First-principles data

amorphous InGaZnO4, In atom (bonded to 5 O at 2.09 to 2.31 Å), defect-free, quenched sample 8 | LAK on r2SCAN geometries (remark: such values missed their lab check, which had only other elements; a learned potential made the glass) | ¹¹⁵In NMR quadrupolar coupling parameter C_Q: 434 MHz